At the r2SCAN meta-GGA level, La3Mg7Zn4 (space group C2/m, #12) shows a magnetisation of 0.020 T and a spin polarisation at Fermi level of -13 %. At the r2SCAN meta-GGA level, smithite (AgAsS2) (space group C2/c) shows an energy above hull of 11 meV/atom, a cohesive energy of 3.08 eV/atom and a density of 4.78 g/cm³. In the lab, it shows a density of 4.88 g/cm³ (smithite, directly measured on mineral). According to r2SCAN+U, AcNiF6 (space group C2/m, #12) has an electron mass (at 2° from a) of 1.0 m_e, an electron mass (at 2° from the normal to the ab plane) of 3.0 m_e and an electron mass (along b) of 4.2 m_e. According to HSE06 hybrid DFT, KVHBP2O9 (space group P-1, #2) has a calculated band gap of 3.23 eV. At the r2SCAN meta-GGA level, AgCuMgF6 (space group P-31c, #163) shows a magnetic moment of 0.00 μB per atom. According to r2SCAN meta-GGA, Hf7N8 (space group P-1, #2) has an elastic constant (C11) of 467 GPa, an elastic constant (C12) of 136 GPa, an elastic constant (C13) of 142 GPa, an elastic constant (C22) of 490 GPa, an elastic constant (C23) of 131 GPa and an elastic constant (C33) of 477 GPa. At the r2SCAN meta-GGA level, AuGa (space group Pnma, #62) shows a states at the Fermi level per eV per atom of its element (Au 5d) of 0.073, a states at the Fermi level per eV per atom of its element (Ga 4s) of 0.11 and a states at the Fermi level per eV per atom of its element (Ga 4p) of 0.23. According to r2SCAN meta-GGA, YCu3Zn (space group I4mm, #107) has a plasma frequency of 5.91 eV, a rms Fermi velocity of 6.55 ×10⁵ m/s, a resistivity times mean free path of 9.73 ×10⁻¹⁶ Ω m², a lowest plasma frequency of 5.41 eV, a highest plasma frequency of 6.14 eV and a resistivity times mean free path along best axis of 8.93 ×10⁻¹⁶ Ω m². At the r2SCAN meta-GGA level, NiCuZn (space group I4mm, #107) shows a formation energy of -0.10 eV per atom. At the r2SCAN meta-GGA level, Ca4LaZn5 (space group P4/mmm, #123) shows a site moments (La) of 0.11 μB. At the r2SCAN+rVV10 level, K2MgSiSe4 (space group I-42m, #121) shows a volume of 26.0 Å³ per atom. According to r2SCAN+U, BaMn3(P2O7)2 (space group P21/c) has a field gradient Vzz (Ba) of 5.36 ×10²¹ V/m², a field gradient's asymmetry (Ba) of 0.87, a quadrupole coupling size (Ba) of 30.6 MHz and a highest NQR line (Ba) of 17.1 MHz. At the r2SCAN+rVV10 shifted to the HSE06 gap level, CsEr6CI12 (space group R-3, #148) (remark: 4f levels left out) shows a calculated onset above band gap of 0.05 eV, an onset of direct absorption at 10 per μm of 1.01 eV, a direct absorption at 589 nm of 0.00 per μm and an efficiency of an ideal solar cell 0.5 μm thick by direct absorption of 19.0 %. At the r2SCAN+rVV10 level, Pb2GeCl6 (space group P2_1/c, #14) shows a nearest neighbours (Ge–Cl) of 2.63 Å and a nearest neighbours (Pb–Cl) of 2.80 Å. According to r2SCAN meta-GGA, NdFe4Sb12 (space group Im-3) has a volume of 22.7 Å³ per atom. According to r2SCAN meta-GGA, Y2RhZn6 (space group P-3m1, #164) has a states at the Fermi level of 0.57 per eV per atom.